Zn substituting for Ni in gamma′-Ni3Al (Pm-3m) (1 in 24) was studied in DFT (r2SCAN), where its lattice parameter along the a axis equals 3.535 Å, its mean distance between the dopant and its 12 nearest neighbours equals 2.526 Å and its relative change in volume per atom equals 0.708 %.